| Compound | Symmetry | Theory | Energy of mixing from Mg2Cu3Si and Cd2Cu3Si in the P63/mmc structure [meV/atom] |
|---|---|---|---|
| MgCdCu3Si | P63mc | r²SCAN | -11.16 |